First-principles data

## α-magnesium dihydride(1 0 0), 15.6 Å thick
SevenNet-l3i5 (machine-learned potential) results
surface formation energy: 0.51 J/m2

## wurtzite zinc monoselenide(10-10) (P63mc), 3.5 Å thick
PBE results
surface formation energy: 0.22 J/m2
experiment: ZnSe (F-43m): surface energy = 0.6 J/m² ((110) face, fracture energy, fracture experiments)

## Rh5 Ru1(1 0 0) (C2/m), 17.0 Å thick
PBE results
remark: doubtful: it includes the strain energy of another functional's geometry
surface formation energy: 2.30 J/m2

## Ag2 Cu1 Sn1(1 0 0) (Pmn21), 4.6 Å thick
PET-OMat-S (machine-learned potential) results
surface formation energy: 0.61 J/m2

## cobalt distannide(1 0 1) (I4/mcm), 4.1 Å thick
PBE results
remark: doubtful: it includes the strain energy of another functional's geometry
surface formation energy: 0.66 J/m2

## Au1 Cu5(0 0 1) (P2/m), 19.3 Å thick
EAM (force field) results
surface formation energy: 1.31 J/m2

## Bi1 Cu1 Se1 Te1(0 1 0) (Pmc21), 13.1 Å thick
PET-OMAD-S (machine-learned potential) results
surface formation energy: 0.25 J/m2

## Al2PAs (P3m1), (11-20) surface, 9.9 Å film
r2SCAN results
remark: doubtful: it includes the strain energy of another functional's geometry
surface formation energy: 0.85 J/m2

## cobalt monoaluminide(11-20) (R-3m), 9.4 Å thick
MACE-MPA-0 (machine-learned potential) results
surface formation energy: 1.85 J/m2

## AuBi2 (Fm-3m), (111) surface, 12.3 Å film
PBE results
surface formation energy: 0.42 J/m2

## rock-salt indium mononitride(0 0 1) (Fm-3m), 13.9 Å thick
PBE results
remark: doubtful: it includes the strain energy of another functional's geometry
surface formation energy: 0.68 J/m2

## ZnGeN2 (R3m), (11-20) surface, 6.4 Å film
PBE+D3 results
remark: doubtful: it includes the strain energy of another functional's geometry
surface formation energy: 1.61 J/m2

## Mn3 Sn1(0001) (P63/mmc), 4.2 Å thick
RPBE results
remark: doubtful: it includes the strain energy of another functional's geometry
surface formation energy: 1.20 J/m2

## ferroelectric orthorhombic zirconium oxide(1 0 0), 10.5 Å thick
SevenNet-l3i5 (machine-learned potential) results
surface formation energy: 1.07 J/m2
experiment: ZrO2 (monoclinic, P21/c): mean surface energy = 2.9 J/m² (surface enthalpy, hydrated surface, averaged over facets, calorimetry on nanoparticles)

## rutile germanium oxide(0 0 1), 7.2 Å thick
PBEsol results
surface formation energy: 2.38 J/m2

## Nb1 O5 V1(0 1 0) (Cm), 5.5 Å thick
PET-MAD-S 1.6 (machine-learned potential) results
surface formation energy: 0.55 J/m2